Calculations on Ge on the Al site (Ge_Al) in alpha-alumina (R-3c, rhombohedral) (q = -3, with off-site relaxation of the germanium atom) with HSE06 (partly with r2SCAN force constants) + T-matrix (remark: not checked against measurements; the defect's scattering is probably a little low; a charged defect's resonance can depend on the cell's size) yield a lowest phonon scattering resonance frequency (sharp or broad) from phase-shift analysis of 3.1 THz.